{"compound": "one scandium atom on free-standing monolayer 1H-WS2 with a vacancy of one tungsten and three of its sulfur neighbours (cut from the upper face)", "method": "rev-vdW-DF2 on r²SCAN+rVV10 geometries", "remark": "not checked against measurements; leaving the opening costs more", "Eb(top→bottom) through the sheet, referenced to the landing site [eV]": 0.42, "activation energy for passing through the sheet from below, starting from the landing site [eV]": 0.17}
{"compound": "1H-MoS2 monolayer (free-standing) with two nearest-possible S vacancies on opposite faces, plus one C atom", "method": "rev-vdW-DF2 on r²SCAN+rVV10 geometries", "remark": "r2SCAN+rVV10 missed the one such barrier measured; only between two bound sites, not for getting free; partly strain, at r2SCAN+rVV10's lattice constant", "penetration barrier through the sheet from the landing site [eV]": 0.49}
{"compound": "1T-ZrS2 monolayer, free-standing, with adjacent upper-face and lower-face S vacancies at minimum separation and one Re atom", "method": "rev-vdW-DF2 on r²SCAN+rVV10 geometries", "remark": "not checked against measurements; the empty opening is metastable", "penetration barrier through the sheet from the landing site [eV]": 1.11}
{"compound": "one F atom on free-standing graphene with a six-atom hole (one ring) whose 6 rim atoms are replaced by N", "method": "r²SCAN+rVV10", "remark": "r2SCAN+rVV10 missed the one such barrier measured", "penetration barrier through the sheet from the landing site [eV]": 0.84, "energy of the penetration transition state with respect to the isolated atom [eV]": -0.73, "saddle-point energy for passage through the sheet, referenced to ½ F2 [eV]": 0.11, "penetration TS energy referenced to an adatom on the defect-free sheet [eV]": 0.79}
{"compound": "one calcium atom on an unsupported, defect-free monolayer of GaS", "method": "rev-vdW-DF2 on r²SCAN+rVV10 geometries", "remark": "not checked against measurements", "penetration barrier through the sheet from the landing site [eV]": 2.47}
{"compound": "one fluorine atom on free-standing monolayer hexagonal BN with a four-atom pore made by removing one N and its three neighbours", "method": "RPBE-D3(0) on r²SCAN+rVV10 geometries", "remark": "r2SCAN+rVV10 missed the one such barrier measured; bonds of the sheet break open; a lower site may be missing; only between two bound sites, not for getting free; leaving the opening costs more; partly strain, at r2SCAN+rVV10's lattice constant", "penetration barrier through the sheet from the landing site [eV]": 0.79}
{"compound": "single Nb atom adsorbed on a free-standing 1H-MoS2 monolayer containing one substitutional Re at one Mo site", "method": "r²SCAN+rVV10", "remark": "not checked against measurements; assumes that the spin changes freely", "penetration barrier through the sheet from the landing site [eV]": 1.31}
{"compound": "isolated Ca atom on defective free-standing ML 1T-PtS2 (one V_S, upper S sublayer)", "method": "rev-vdW-DF2 on r²SCAN+rVV10 geometries", "remark": "not checked against measurements; assumes that the spin changes freely", "Eb(top→bottom) through the sheet, referenced to the landing site [eV]": 2.21, "activation energy for passing through the sheet from below, starting from the landing site [eV]": 2.36}
{"compound": "isolated Sc atom on free-standing monolayer h-BN with a tetravacancy (one N and its 3 neighbours removed) whose 6 rim sites are occupied by O", "method": "HSE06+rVV10 on r²SCAN+rVV10 geometries", "remark": "not checked against measurements; leaving the opening costs more", "penetration barrier through the sheet from the landing site [eV]": 0.13}
{"compound": "one S atom on isolated graphene with one C6 ring removed and the dangling bonds of its 6 rim carbons each saturated by one H", "method": "r²SCAN+rVV10", "remark": "r2SCAN+rVV10 missed the one such barrier measured; a trap on the path costs more to leave", "penetration barrier through the sheet from the landing site [eV]": 1.21}
{"compound": "one Cl atom on free-standing graphene with a divacancy whose 4 rim atoms are replaced by N and O in turn", "method": "rev-vdW-DF2 on r²SCAN+rVV10 geometries", "remark": "r2SCAN+rVV10 missed the one such barrier measured; bonds of the sheet break open; the atom probably desorbs more easily than it passes; partly strain, at r2SCAN+rVV10's lattice constant", "penetration barrier through the sheet from the landing site [eV]": 2.56}
{"compound": "single Ca atom adsorbed on a free-standing 1H-MoS2 monolayer containing one substitutional Nb at one Mo site", "method": "HSE06+rVV10 on r²SCAN+rVV10 geometries", "remark": "not checked against measurements", "penetration barrier through the sheet from the landing site [eV]": 7.61}
{"compound": "one In atom on free-standing graphene with a single C vacancy, at 4% biaxial tension", "method": "rev-vdW-DF2 on r²SCAN+rVV10 geometries", "remark": "not checked against measurements; assumes that the spin changes freely; leaving the opening costs more", "penetration barrier through the sheet from the landing site [eV]": 1.57}
{"compound": "individual Sr atom on free-standing graphene with a pore-6 defect (six atoms of one ring removed), its 6 edge atoms each decorated with a single F", "method": "r²SCAN+rVV10", "remark": "not checked against measurements; a trap on the path costs more to leave; leaving the opening costs more", "penetration barrier through the sheet from the landing site [eV]": 0.31}
{"compound": "single Cs atom on freestanding 1H-MoSe2 monolayer with two adjacent Se column vacancies (four Se atoms missing)", "method": "HSE06+rVV10 on r²SCAN+rVV10 geometries", "remark": "not checked against measurements", "penetration barrier through the sheet from the landing site [eV]": 2.24}
{"compound": "1H-WSe2 monolayer (free-standing) with two nearest-possible Se vacancies on opposite faces, plus one Br atom", "method": "HSE06-D3(BJ) on r²SCAN+rVV10 geometries", "remark": "r2SCAN+rVV10 missed the one such barrier measured; bonds of the sheet break open; new bonds form within the sheet; an electronic state is unsure; the atom probably desorbs more easily than it passes; partly strain, at r2SCAN+rVV10's lattice constant", "penetration barrier through the sheet from the landing site [eV]": 2.88}
{"compound": "1T-HfSe2 monolayer, free-standing, with adjacent upper-face and lower-face Se vacancies at minimum separation and one Y atom", "method": "RPBE on r²SCAN+rVV10 geometries", "remark": "not checked against measurements; may not be converged; the empty opening is metastable", "penetration barrier through the sheet from the landing site [eV]": 1.29, "penetration barrier through the sheet from the most stable site [eV]": 1.28}
{"compound": "one In atom on free-standing pristine monolayer 1H-MoS2, at 4% biaxial tension", "method": "rev-vdW-DF2 on r²SCAN+rVV10 geometries", "remark": "not checked against measurements", "penetration barrier through the sheet from the landing site [eV]": 4.66}
{"compound": "one niobium atom on free-standing monolayer 1H-WSe2 with a vacancy of one tungsten and three of its selenium neighbours (cut from the upper face)", "method": "r²SCAN+rVV10", "remark": "not checked against measurements; the atom falls into the opening, which then holds it; leaving the opening costs more", "Eb(top→bottom) through the sheet, referenced to the landing site [eV]": 0.00, "activation energy for passing through the sheet from below, starting from the landing site [eV]": 0.00}
{"compound": "1T-PtSe2 monolayer, free-standing, with adjacent upper-face and lower-face Se vacancies at minimum separation and one Zr atom", "method": "RPBE on r²SCAN+rVV10 geometries", "remark": "not checked against measurements; may not be converged; assumes that the spin changes freely; leaving the opening costs more", "penetration barrier through the sheet from the landing site [eV]": 0.74}
{"compound": "one Zr atom on free-standing monolayer InSe with one Se vacancy in the upper face", "method": "rev-vdW-DF2 on r²SCAN+rVV10 geometries", "remark": "not checked against measurements; from below, a trap on the path costs more to leave; leaving the opening costs more", "Eb(top→bottom) through the sheet, referenced to the landing site [eV]": 0.66, "activation energy for passing through the sheet from below, starting from the landing site [eV]": 0.85}
{"compound": "1T-HfS2 monolayer, free-standing, with adjacent upper-face and lower-face S vacancies at minimum separation and one Sr atom", "method": "r²SCAN+rVV10", "remark": "not checked against measurements; assumes that the spin changes freely", "penetration barrier through the sheet from the landing site [eV]": 2.11}
{"compound": "one O atom on free-standing graphene with a divacancy whose 4 rim atoms each carry one H", "method": "r²SCAN+rVV10", "remark": "r2SCAN+rVV10 missed the one such barrier measured; a trap on the path costs more to leave; only between two bound sites, not for getting free", "penetration barrier through the sheet from the landing site [eV]": 1.12}
{"compound": "single Cd atom on freestanding 1H-WS2 monolayer with two adjacent S column vacancies (four S atoms missing)", "method": "r²SCAN+rVV10", "remark": "not checked against measurements", "penetration barrier through the sheet from the landing site [eV]": 3.07}